- amorphous InGaZnO4 quenched at 270 K/ps, O atom (bonded to 2 In and 1 Zn; 3.63 Å from the defect) at an O vacancy holding one H (charge +1; as H on metal; the missing O was bonded to 2 In and 1 Zn; nearest metals Zn at 1.9 Å, In at 2.1 Å, In at 2.3 Å, Ga at 3.2 Å and Ga at 3.3 Å): HSE06 on r2SCAN geometries (remark: such values missed their lab check; a learned potential made the glass) ¹⁷O C_Q 3.90 MHz